## cubic Y2O3 (Ia-3), N on O's site next to N on O's site, charge +1, spin 1/2, about C2 symmetry, nucleus: Y with 5 O at 2.23 to 2.30 Å and 1 N at 2.46 Å, 2.46 Å from the atom with the most spin, mean of 4 alike
DD-PBE0 on HSE06 geometries results
remark: the isotropic part lacks core polarization
⁸⁹Y Fermi contact coupling a<sub>iso</sub>: -22.7 MHz
anisotropic ⁸⁹Y hyperfine parameter b (A∥ = a + 2b): -2.57 MHz

## alpha-Al2O3 (R-3c), Y on Al's site next to a vacancy of O, charge -1, spin 1/2, about C1 symmetry, nucleus: Y with 7 O at 2.12 to 2.99 Å, part of the defect and with the most spin
r²SCAN on HSE06 geometries results
remark: hardly checked against measurements for such a metal; the orbital term is left out, and may be large; the isotropic part lacks core polarization
⁸⁹Y Fermi contact coupling a<sub>iso</sub>: -11.3 MHz
anisotropic ⁸⁹Y hyperfine parameter b (A∥ = a + 2b): -8.11 MHz